We ran HSE06 ΔSCF on r2SCAN geometries on a Zn atom (neighbours O at 1.88, 1.90 and 1.91 Å; nearest metal Zn at 2.70 Å; 2.88 Å from the defect) at interstitial H (charge +1; as a hydroxyl; nearest metals Zn at 2.5 Å, Zn at 2.5 Å, In at 2.6 Å, Zn at 2.9 Å and Zn at 2.9 Å) in In-Zn-O in the amorphous phase (In:Zn at. ratio 1:1) (remark: not checked against measurements; a learned potential made the glass; without the cell's charged background, about 0.2 eV higher per unit of positive charge) and found that its Zn 2p XPS binding energy shift vs. the mean over Zn atoms in the defect-free film is 0.85 eV.
We ran r2SCAN ΔSCF on a Zn atom (with a share of the trapped electrons; neighbours O at 1.92, 2.04 and 2.36 Å; nearest metal Zn at 2.43 Å; 1.55 Å from the defect) at an O vacancy with one H 2.4 Å away (charge -1; as H on metal; the missing O was bonded to 1 In and 2 Zn; the metals nearest to the vacant site are Zn at 1.5 Å, Zn at 1.6 Å, In at 2.4 Å, Zn at 2.8 Å and Zn at 2.9 Å) in amorphous InGaZnO_x (In/Ga/Zn molar ratio 5/1/6) (remark: not checked against measurements; a learned potential made the glass; it may ionize in a larger cell; metals trap two of the electrons, and in HSE06 such forms are almost never as stable as charge +1; without the cell's charged background, about 0.2 eV higher per unit of positive charge) and found that its Zn 2p XPS binding energy shift vs. the mean over Zn atoms in the defect-free film is -0.04 eV.
When a Zn atom (neighbours O at 1.89, 2.00, 2.23 and 2.30 Å; H at 1.74 Å; nearest metal In at 3.11 Å; 1.74 Å from the defect) at an O vacancy holding one H (charge +1; as H on metal; the missing O was bonded to 4 In and 1 Zn; nearest metals Zn at 2.1 Å, In at 2.3 Å, In at 2.3 Å, In at 2.5 Å and In at 2.7 Å) in In-Zn-O in the amorphous phase (In:Zn at. ratio 2:1) is calculated with LAK ΔSCF on r2SCAN geometries (remark: not checked against measurements; a learned potential made the glass; without the cell's charged background, about 0.2 eV higher per unit of positive charge), the Zn 2p XPS binding energy shift vs. the mean over Zn atoms in the defect-free film is 0.29 eV.
When a Zn atom (neighbours O at 1.90, 1.90 and 1.91 Å; nearest metal Zn at 2.74 Å; 2.08 Å from the defect) at an O vacancy (charge +2; the missing O was bonded to 4 Zn; nearest metals Zn at 2.0 Å, Zn at 2.1 Å, Zn at 2.3 Å, Zn at 2.5 Å and Zn at 3.3 Å) in In-Zn-O in the amorphous phase (In:Zn at. ratio 1:5) is calculated with HSE06 ΔSCF on r2SCAN geometries (remark: not checked against measurements; a learned potential made the glass; includes a lasting rearrangement of the glass; without the cell's charged background, about 0.2 eV higher per unit of positive charge), the Zn 2p XPS binding energy shift vs. the mean over Zn atoms in the defect-free film is 1.05 eV.
We ran r2SCAN ΔSCF on a phosphorus dopant on a sulfur site in zinc-blende ZnS (charge +3, atom: Zn with 3 S at 2.20 to 2.61 Å and 1 P at 2.35 Å, 2.4 Å from the defect) (remark: such values missed their lab check, which had only other elements) and found that its Zn 2p BE shift vs. pristine crystal is 1.50 eV, its initial-state Zn 2p binding-energy shift with respect to the pristine crystal is 1.71 eV and its ΔE_B(Zn 2p) due to final-state effects (vs. the pristine host) is -0.21 eV.
When a Zn atom (with a share of the trapped electrons; neighbours O at 1.94, 1.97 and 2.00 Å; nearest metal Ga at 2.51 Å; 1.54 Å from the defect) at an O vacancy (charge 0; the missing O was bonded to 2 In and 1 Ga; nearest metals Zn at 1.5 Å, Ga at 1.8 Å, In at 2.2 Å, In at 2.4 Å and In at 3.7 Å) in amorphous InGaZnO_x (In/Ga/Zn molar ratio 1/2/1) is calculated with HSE06 ΔSCF on r2SCAN geometries (remark: not checked against measurements; a learned potential made the glass), the Zn 2p XPS binding energy shift vs. the mean over Zn atoms in the defect-free film is 0.26 eV.
We ran HSE06 ΔSCF on r2SCAN geometries on a Zn atom (with a share of the trapped electrons; neighbours O at 1.94, 1.99 and 2.17 Å; nearest metal Zn at 2.44 Å; 1.83 Å from the defect) at an O vacancy holding one H (charge -1; as H on metal; the missing O was bonded to 4 Zn; nearest metals Zn at 1.8 Å, Zn at 1.8 Å, Zn at 2.0 Å, Zn at 2.1 Å and Zn at 2.9 Å) in amorphous In-Zn oxide (In:Zn = 1:2) (remark: not checked against measurements; a learned potential made the glass; it may ionize in a larger cell; metals trap two of the electrons, and in HSE06 such forms are almost never as stable as charge +1; without the cell's charged background, about 0.2 eV higher per unit of positive charge) and found that its Zn 2p XPS binding energy shift vs. the mean over Zn atoms in the defect-free film is 0.17 eV.
We ran r2SCAN ΔSCF on a Zn atom (neighbours O at 1.89, 1.90 and 1.91 Å; nearest metal Ga at 3.16 Å; 2.19 Å from the defect) at an O vacancy (charge +2; the missing O was bonded to 2 In and 2 Zn; nearest metals Zn at 2.2 Å, Zn at 2.2 Å, Ga at 2.7 Å, In at 2.8 Å and In at 2.9 Å) in amorphous InGaZnO_x (In/Ga/Zn molar ratio 1/1/4) (remark: not checked against measurements; a learned potential made the glass; without the cell's charged background, about 0.2 eV higher per unit of positive charge) and found that its Zn 2p XPS binding energy shift vs. the mean over Zn atoms in the defect-free film is 0.67 eV.
We ran LAK ΔSCF on r2SCAN geometries on a Zn atom (neighbours O at 1.98, 1.99 and 2.08 Å; H at 1.58 Å; nearest metal Zn at 3.00 Å; 1.58 Å from the defect) at an O vacancy holding one H (charge -1; as H on metal; the missing O was bonded to 2 In and 2 Zn; nearest metals Zn at 2.1 Å, In at 2.2 Å, In at 2.3 Å, Zn at 2.8 Å and Zn at 3.0 Å) in amorphous In-Zn oxide (In:Zn = 1:3) (remark: not checked against measurements; a learned potential made the glass; it may ionize in a larger cell; metals trap two of the electrons, and in HSE06 such forms are almost never as stable as charge +1; without the cell's charged background, about 0.2 eV higher per unit of positive charge) and found that its Zn 2p XPS binding energy shift vs. the mean over Zn atoms in the defect-free film is 0.02 eV.
We ran r2SCAN ΔSCF on HSE06 geometries on a Zn atom (bonded to 3 O at 1.97 to 2.06 Å and 1 Zn at 2.79 Å; 1.8 Å from the defect's centre; 5.6 Å into the amorphous InGaZn4O7 from the interface) at an O vacancy (charge 0; 5.5 Å into the amorphous InGaZn4O7 from the interface) in a stack of amorphous InGaZn4O7 capped with amorphous HfO2 (remark: atoms' shifts narrowly missed their lab check; one small model of the interface) and found that its Zn 2p CLS vs. mean BE inside defect-free a-InGaZn4O7 is -0.13 eV.
We ran r2SCAN ΔSCF on HSE06 geometries on a Zn atom (bonded to 3 O at 1.82 to 1.99 Å; 2.8 Å from the defect's centre; 0.2 Å into the amorphous InGa3Zn2O8 from the interface) at an O vacancy (charge +2; 0.2 Å into the amorphous InGa3Zn2O8 from the interface) in a stack of amorphous InGa3Zn2O8 capped with amorphous Al2O3 (remark: atoms' shifts narrowly missed their lab check; one small model of the interface; includes a wider rearrangement of the stack) and found that its Zn 2p CLS vs. mean BE inside defect-free a-InGa3Zn2O8 is 1.85 eV.
When a Zn atom (with a share of the trapped electrons; neighbours O at 1.96, 2.06 and 2.20 Å; nearest metal Zn at 2.42 Å; 2.44 Å from the defect) at interstitial H (charge -1; as a hydroxyl; nearest metals Zn at 2.3 Å, Zn at 2.3 Å, Zn at 2.4 Å, Zn at 2.6 Å and Zn at 2.9 Å) in Ga-Zn-O in the amorphous phase (Ga:Zn at. ratio 1:5) is calculated with HSE06 ΔSCF on r2SCAN geometries (remark: not checked against measurements; a learned potential made the glass; it may ionize in a larger cell; metals trap two of the electrons, and in HSE06 such forms are almost never as stable as charge +1; includes a lasting rearrangement of the glass; without the cell's charged background, about 0.2 eV higher per unit of positive charge), the Zn 2p XPS binding energy shift vs. the mean over Zn atoms in the defect-free film is -0.79 eV.
When a Zn atom (neighbours O at 1.86, 1.93 and 1.96 Å; nearest metal In at 2.98 Å; 3.28 Å from the defect) at interstitial H (charge +1; as a hydroxyl; nearest metals Ga at 2.4 Å, Zn at 2.6 Å, In at 2.7 Å, Ga at 3.2 Å and Zn at 3.3 Å) in low-density amorphous InGaZnO4 (4.75 g/cm³) is calculated with LAK ΔSCF on r2SCAN geometries (remark: not checked against measurements; a learned potential made the glass; includes a lasting rearrangement of the glass; without the cell's charged background, about 0.2 eV higher per unit of positive charge), the Zn 2p XPS binding energy shift vs. the mean over Zn atoms in the defect-free film is 0.56 eV.
We ran HSE06 ΔSCF on r2SCAN geometries on a Zn atom (neighbours O at 1.93, 2.06, 2.08 and 2.10 Å; H at 1.68 Å; nearest metal Ga at 2.96 Å; 1.68 Å from the defect) at an O vacancy holding one H (charge -1; as H on metal; the missing O was bonded to 2 Ga and 1 Zn; nearest metals Ga at 1.5 Å, Ga at 1.5 Å, Zn at 2.1 Å, Zn at 3.5 Å and Zn at 3.6 Å) in amorphous InGaZnO_x (In/Ga/Zn molar ratio 1/4/1) (remark: not checked against measurements; a learned potential made the glass; metals trap two of the electrons, and in HSE06 such forms are almost never as stable as charge +1; without the cell's charged background, about 0.2 eV higher per unit of positive charge) and found that its Zn 2p XPS binding energy shift vs. the mean over Zn atoms in the defect-free film is -0.68 eV.
When the metal atom (of those within 4 Å) whose 1s level changes most at an O vacancy (charge +2) in amorphous InGaZnO_x (In/Ga/Zn molar ratio 2/1/1) is calculated with HSE06 ΔSCF on r2SCAN geometries (remark: not checked against measurements; a learned potential made the glass; without the cell's charged background, about 0.2 eV higher per unit of positive charge; some sites aren't minima in HSE06; most sites include a lasting rearrangement of the glass), the Zn 2p binding energy minus its mean value in the defect-free film (averaged over 12 Zn sites) is 0.36 eV, the lower end of the range of Zn 2p binding-energy shifts ΔE_b at 12 Zn sites (zero at the Zn mean of the film without defects) is -0.13 eV, the Zn 2p chemical shift with respect to the average Zn 2p binding energy in the defect-free film, highest of 12 sites where that atom is zinc is 1.06 eV, the ΔE_B(Zn 2p) relative to the Zn average in the defect-free film (mean of the 3 sites coordinated to 3 O) is 0.73 eV and the ΔE_B(Zn 2p) relative to the Zn average in the defect-free film (mean of the 8 sites coordinated to 4 O) is 0.24 eV.
When Li on Zn's site next to a vacancy of Se in zinc-blende ZnSe (F-43m) (charge -1, atom: Zn with 3 Se at 2.52 to 2.60 Å and 2 Zn at 2.97 to 2.98 Å, 1.9 Å from the defect) is calculated with r2SCAN ΔSCF (remark: such values missed their lab check, which had only other elements), the Zn 2p BE shift vs. pristine crystal is -0.23 eV, the initial-state Zn 2p binding-energy shift with respect to the pristine crystal is -0.10 eV and the ΔE_B(Zn 2p) due to final-state effects (vs. the pristine host) is -0.13 eV.